1. apatite-type Ba<sub>2</sub>La<sub>3</sub>Si<sub>3</sub>O<sub>12</sub>F: r²SCAN r2SCAN electronic dielectric constant 3.28
2. Cd<sub>3</sub>SiO<sub>5</sub> (P4/nmm): r²SCAN r2SCAN electronic dielectric constant 4.03
3. Sb3TeI4Cl3 (P3m1): r²SCAN r2SCAN electronic dielectric constant 6.87
4. Cu<sub>2</sub>MgSiSe<sub>2</sub>S<sub>2</sub> (C2): r²SCAN r2SCAN electronic dielectric constant 6.59
5. LaCuW<sub>2</sub>O<sub>8</sub> (P-1): r²SCAN r2SCAN electronic dielectric constant 4.93
6. Sr<sub>3</sub>CaTi<sub>4</sub>O<sub>12</sub> (C2): r²SCAN r2SCAN electronic dielectric constant 5.57
7. In<sub>3</sub>AsP<sub>2</sub> (Cc): r²SCAN r2SCAN electronic dielectric constant 10.49
8. Ag16SnSi7S24 (P1): r²SCAN r2SCAN electronic dielectric constant 5.86
9. Ba<sub>2</sub>HfTiO<sub>6</sub> (P4mm): r²SCAN r2SCAN electronic dielectric constant 4.77
10. Mg3In2Se6 (R-3m): r²SCAN r2SCAN electronic dielectric constant 6.22
11. kalsilite KAlSiO<sub>4</sub> (P31c): r²SCAN r2SCAN electronic dielectric constant 2.37
12. In<sub>2</sub>TeSe<sub>2</sub> (I4<sub>1</sub>md): r²SCAN r2SCAN electronic dielectric constant 5.95
13. BiSbS3 (Pnma): r²SCAN r2SCAN electronic dielectric constant 11.61
14. Na<sub>2</sub>Ti<sub>3</sub>O<sub>7</sub> (P2<sub>1</sub>/m): r²SCAN r2SCAN electronic dielectric constant 4.18
15. Zn<sub>2</sub>TeS (Cm): r²SCAN r2SCAN electronic dielectric constant 6.77
16. AgZnInSe<sub>3</sub> (C222<sub>1</sub>): r²SCAN r2SCAN electronic dielectric constant 7.70
17. AgCd2GaSe4 (I-42m): r²SCAN r2SCAN electronic dielectric constant 7.06
18. Cd4ZnS5 (R3m): r²SCAN r2SCAN electronic dielectric constant 5.51
19. kotoite-type Mg<sub>3</sub>(BO<sub>3</sub>)<sub>2</sub>: r²SCAN r2SCAN electronic dielectric constant 2.75
20. Cu2CdSiSe4 (Pmn21): r²SCAN r2SCAN electronic dielectric constant 7.97
21. Ba<sub>2</sub>GeS<sub>4</sub> (Pnma): r²SCAN r2SCAN electronic dielectric constant 4.82
22. Bi<sub>2</sub>Ge<sub>2</sub>O<sub>7</sub> (C2/m): r²SCAN r2SCAN electronic dielectric constant 4.36
23. Mg4HgSe5 (P3m1): r²SCAN r2SCAN electronic dielectric constant 5.20
24. ZrW<sub>2</sub>O<sub>8</sub> (C2/c): r²SCAN r2SCAN electronic dielectric constant 4.38
25. Ca<sub>2</sub>Bi<sub>2</sub>Se<sub>5</sub> (P-3m1): r²SCAN r2SCAN electronic dielectric constant 9.14
26. Na<sub>2</sub>CuP (Cmcm): r²SCAN r2SCAN electronic dielectric constant 8.77
27. CuBe<sub>2</sub>GaS<sub>4</sub> (I-42m): r²SCAN r2SCAN electronic dielectric constant 5.99
28. ordered inverse spinel Zn<sub>2</sub>TiO<sub>4</sub>: r²SCAN r2SCAN electronic dielectric constant 4.81
29. CdInPSe (R3m): r²SCAN r2SCAN electronic dielectric constant 8.17
30. ZrTiS6 (Pm): r²SCAN r2SCAN electronic dielectric constant 8.22
31. CaZn<sub>2</sub>P<sub>2</sub> (P-3m1): r²SCAN r2SCAN electronic dielectric constant 9.64
32. Zr<sub>15</sub>TiO<sub>32</sub> (P1): r²SCAN r2SCAN electronic dielectric constant 4.96